Computed values

zincblende cadmium telluride [#216] / LDA (remark: doubtful: it includes the strain energy of another functional's geometry) / energy relative to wurtzite -4.65 meV/atom
zincblende beryllium oxide / PBE+D3(BJ) / energy relative to wurtzite 6.39 meV/atom
CdSe (cadmium selenide) [#194] / r2SCAN / energy relative to wurtzite 139.0 meV/atom
3C-silicon carbide [#216] / Tersoff (force field) / energy relative to wurtzite 0.00 meV/atom
ZnSe (zinc selenide) [#194] / PET-OMAD-S (machine-learned potential) / energy relative to wurtzite 269.6 meV/atom
B1 zinc oxide / rSCAN / energy relative to wurtzite 118.3 meV/atom